Calculations on the reaction O-H* + O-Mo(NtBu)2(NMe2)* → (O)2Mo(NtBu)2* + HNMe2 (later ligand exchange; following O-H* + Mo(NtBu)2(NMe2)2 → O-Mo(NtBu)2(NMe2)* + HNMe2; the grafted Mo is bonded to one O of the surface) on amorphous SiO2 surface bearing 4.1 OH groups per nm² (surface supercell of 1.45 nm²) with RPBE//r2SCAN+rVV10 (remark: r2SCAN+rVV10 missed its lab check on barriers; may be largely strain; one patch of a glass that a learned potential made) yield a forward activation energy of 0.58 eV, an energy barrier of the reverse surface reaction, from adsorbed products of 0.08 eV and an effective energy barrier including the desorption step (largest climb from any state to any later state) of 0.58 eV.